In DB (neighbors: 2 As, 1 O) near the Al2O3/InAs(001) interface (In-terminated InAs), 0.7 Å into the InAs from interface 2, the lower cation-terminated (001) face of InAs against Al2O3, total charge +1, reaction: In-H + H in a bond of the channel → bare In + H2 / HISS (remark: one path at one site in one model; not checked against measurements) / energy of the initial configuration referenced to the lone neutral dangling bond, a free H2 molecule and a hole at the InAs VBM: -0.18 eV / E_TS relative to isolated DB⁰ + H2(g) + h⁺ at the InAs VBM: 0.67 eV / ΔE of the final state (reference: dangling bond alone at q = 0, free H2, one hole at the InAs VBM): -0.94 eV